{"formula": "cubic BaTiO3", "sg": "Pm-3m", "case": "+3% uniaxial strain along [001]", "xc": "WC", "remark": "doubtful", "hole mass (harmonic mean over directions) [m_e]": 1.174}
{"formula": "AlTaO4", "sg": "C2/m", "case": "-2% biaxial strain in the (001) plane", "xc": "GGA-PBE", "hole mass (harmonic mean over directions) [m_e]": 2.401}
{"formula": "InGa4AlP6", "sg": "R3", "xc": "r²SCAN+D4", "hole mass (harmonic mean over directions) [m_e]": 0.307}
{"formula": "hafnium zirconium titanium oxide HfZrTi2O8", "sg": "Pm", "xc": "GLLB-SC", "remark": "doubtful", "hole mass (harmonic mean over directions) [m_e]": 3.656}